Simulation summary

According to r2SCAN+rVV10, F1 Li7 (P-3m1) has a current spin polarization P (majority minus minority) of 0.0 %, a √⟨v_F²⟩ of 7.73 10⁵ m/s, a minimum directional plasma frequency of 0.24 eV, a ρ0λ of 13.2 10⁻¹⁶ Ω m², a best-axis ρλ product of 8.8 10⁻¹⁶ Ω m² and a highest Drude plasma frequency along any direction of 6.63 eV.
At the r2SCAN, averaged at 300 K level, β-tin(II) sulfide (Cmcm) shows a ⟨mh*⟩ of 0.13 m_e. Experimentally, SnS (orthorhombic, Pnma) has a hole mass of 0.95 m_e (density-of-states).
At the DFT-r2SCAN level, As1 F12 Na2 Sb1 (P-3) shows a high-frequency relative permittivity of 1.86, a lowest zone-center optical phonon frequency of 58 cm^-1 and a max. Gamma-point phonon frequency (incl. LO/TO splitting) of 743 cm^-1.
At the DFT-r2SCAN level, KAlMo2O8 (P-3m1) shows a high-frequency dielectric constant ε∞ (r2SCAN) of 2.95.
According to DFT-r2SCAN, Tl2MgZrS4 (C2/c) has an effective hole mass mh* along the direction of largest mass of 0.85 m_e, a vertical energy spacing from the valence band edge to the next band below of 0.99 eV, a minimum interband spacing to the next-higher band over near-edge electron states of 0.00 eV, a minimum energy spacing between the highest and second-highest valence bands near the band edge of 0.88 eV and an average effective mass of the heavier carrier of 0.91 m_e.
At the r2SCAN+U level, Cr5 O12 (R-3) shows a minimum energy spacing between the highest and second-highest valence bands near the band edge of 0.00 eV, a smallest principal effective mass of holes of 20.24 m_e, an effective hole mass mh* along the direction of largest mass of 30.12 m_e, a vertical energy spacing from the valence band edge to the next band below of 0.07 eV, an absolute CBM offset between spin channels of 0.00 eV and a magnitude of the exchange splitting of the valence band edge of 0.00 eV.
At the isotropic Eliashberg theory in PBEsol level, Al1 P1 Pt5 (P4/mmm) shows an isotropic Eliashberg Tc of 0.0 K.
According to crystal optics for second-harmonic generation (r2SCAN's bands, shifted to HSE06's gap), HBO2 (P1) (wavelength: 1064) has a SHG walk-off angle (best PM direction, 1064 nm fundamental) of 1.1 °, a birefringence at a wavelength of 1064 nm of 0.030 and a shortest phase-matched second-harmonic wavelength of 260 nm.
According to DFT-r2SCAN, Li3 Lu2 Te4 (R-3m) has a density ρ of 6.28 g/cm^3, an E_compound − E_competing phases of 62 meV atom⁻¹, a cohesive energy of the solid of 3.78 eV/atom and a D(EF) of 0.31 per eV per atom.
At the an optimally tuned hybrid with spin-orbit coupling level, Br4 Cd1 I2 In4 (P4/mnc) shows a calculated energy band gap of 2.16 eV.
According to r2SCAN+D4, Cl3 Ir1 Te6 (R-3c) has an enthalpy of formation of -0.45 eV/atom.
According to r2SCAN+rVV10, Nb1 S4 Ta1 (P-6m2) has a V/N of 19.5 Å³/atom.